DFT results

Gd2CuO4 [Cmce] / r2SCAN / hole mass (along c): 0.39 m_e / hole mass (along b): 0.41 m_e
orthorhombic BaCuLaSTe2 [Cmcm, No. 63] / r²SCAN+rVV10 / hole mass (along a): 0.42 m_e / hole mass (along b): 0.74 m_e / hole mass (along c): 3.9 m_e
triclinic Cu5Li2O14Si4 [P-1, No. 2] / r2SCAN / hole mass (at 20° from [101]): 5.1 m_e / hole mass (at 20° from [1−1−1]): 7.5 m_e / hole mass (at 20° from b): 12 m_e
NaGeAsO5 [C2/c] / r2SCAN / hole mass (at 7° from the normal to the ab plane): 1.5 m_e / hole mass (along b): 5.8 m_e / hole mass (at 7° from a): 7.6 m_e